First-principles data

| Compound | Case | Functional | Remark | Energy relative to 0.5 rutile TiO2 + 0.5 rutile GeO2 [meV per formula unit] |
|---|---|---|---|---|
| periodic stack of TiO2 and GeO2 (100) layers sharing one rutile lattice | 1 and 1 cation planes in turn, stress-free | r2SCAN+rVV10 | not checked against measurements | 23.0 |